trigonal VSnS$_4$ (P3m1, #156), spins alternating (10-10) planes by PBE+D3(BJ) → net moment 0.00 μB/atom
triclinic Cr$_2$CoV$_6$O$_{18}$ (P-1, #2) by r²SCAN → net moment 0.33 μB/atom
trigonal Pb$_3$Mn$_2$Ge$_4$O$_{14}$ (P321, #150) by PBE+U → net moment 0.35 μB/atom
rhombohedral CoRu (R-3m, #166) by PBE (remark: not the ground state) → net moment 0.47 μB/atom
VPtTe4 (P2/m), +0.75% uniaxial strain along [001] by PBE+D3(BJ) → net moment 0.27 μB/atom
cubic Fe$_2$Ir$_3$B (P4$_3$32, #212) by PBE → net moment 1.15 μB/atom
MnFe2Ni (P3m1) by PBE (remark: doubtful) → net moment 0.51 μB/atom
cubic CuCr$_2$Se$_4$ (Fd-3m, #227) by PBEsol → net moment 0.74 μB/atom; vs experiment: saturation moment per atom = 0.706 μB (normal spinel)
tetragonal WCo$_6$ (I4/mmm, #139) by PBEsol → net moment 1.23 μB/atom
trigonal MoVTe$_2$Se$_2$ (P3m1, #156), +1% biaxial strain in the (0001) plane by LDA → net moment 0.12 μB/atom
hexagonal CsVBr$_3$ (P6$_3$/mmc, #194) by r²SCAN (remark: not the ground state) → net moment 0.60 μB/atom
fcc Fe (Fm-3m, #225) by PBEsol (remark: not the ground state) → net moment 0.00 μB/atom; vs experiment: Fe (fcc, Fm-3m): saturation moment per atom = 2.5 μB (film, metastable fcc, epitaxial, high-spin, lattice constant 3.65 A)